Crystal	Space group	Method	Result
Mg2Sc7InTiTe14Se2	R3m	r2SCAN+rVV10	formation energy from the elements -1.26 eV atom⁻¹
uranium(IV) phosphite	P-3m1	HSE06	computed band gap Eg 3.30 eV
C2LiO2TaZr2	R-3m	r2SCAN	D_calc 7.73 g cm⁻³; signed distance to the hull of all other phases (positive above) 26 meV atom⁻¹; E_coh per atom 7.15 eV atom⁻¹; DOS at the Fermi level 0.14 per eV per atom
AlRu2Si	Fm-3m	r2SCAN	formation energy from the elements -0.75 eV atom⁻¹